DFT results

| Formula | Symmetry | Method | Magnetic moment per atom [μ_B/atom] |
|---|---|---|---|
| orthorhombic FeNb2Hf | Cmcm | r²SCAN | 0.14 |
| hexagonal WTaSe4 | P-6m2 | r2SCAN+rVV10 | 0.12 |
| orthorhombic InMg2Ba8 | Immm | r²SCAN | 0.31 |
| hexagonal VTlCl3 | P6_3/mmc | r2SCAN+U+rVV10 | 0.00 |
| Ba2NpPuO6 | C2/m | r2SCAN+U | 0.00 |
| hexagonal GaVTaC | P-6m2 | r²SCAN | 0.00 |
| NiFe(PO4)2 | P21/m | r2SCAN+U | 0.00 |
| NaTiSe2 | R-3m | r²SCAN | 0.00 |
| tetragonal CeKTe4 | P4/nbm | r2SCAN+rVV10 | 0.17 |
| cubic Mn5CuS8 | F-43m | r²SCAN | 0.71 |
| orthorhombic Ru5MnV6 | Immm | r²SCAN | 0.31 |
| tetragonal GaCrRu2 | P4/mmm | r²SCAN | 0.00 |
| monoclinic UPbK2Cl8 | P2/m | r2SCAN+U | 0.17 |
| hexagonal In3CuY8 | P6_3mc | r²SCAN | 0.00 |
| rhombohedral Zn3Sc4Ge | R-3m | r²SCAN | 0.00 |
| Ni2IrB | Cmcm | r²SCAN | 0.17 |
| orthorhombic CeNa5S4 | Immm | r2SCAN+rVV10 | 0.10 |
| rhombohedral cobalt hexafluorozirconate | R-3m | r2SCAN+U | 0.00 |
| VP2O7 | P-1 | r2SCAN+U | 0.10 |
| hexagonal Co3MnSc2 | P6_3/mmc | r²SCAN | 1.06 |
| monoclinic Yb4O4Se3 | C2/m | r²SCAN | 0.31 |
| orthorhombic AgFe2Sc6 | Immm | r²SCAN | 0.07 |
| monoclinic Cd2K2Cs4O | C2/m | r²SCAN | 0.00 |
| monoclinic ReP2O7 | P2_1 | r²SCAN | 0.00 |
| monoclinic Pt5Fe | C2/m | r²SCAN | 0.85 |
| VP3O9 | P212121 | r2SCAN+U | 0.15 |
| tetragonal AgLiF5 | I-4 | r²SCAN | 0.00 |
| triclinic C9H10Cl2CuN2 | P-1 | r2SCAN+rVV10 | 0.00 |
| Sc4TiPd5 | P4/mmm | r²SCAN | 0.10 |
| La4FeBi2 | I4/mmm | r2SCAN+rVV10 | 0.03 |
| monoclinic CoMg3Y | P2_1/m | r²SCAN | 0.00 |
| triclinic Np2NaF8 | P-1 | r2SCAN+U | 0.64 |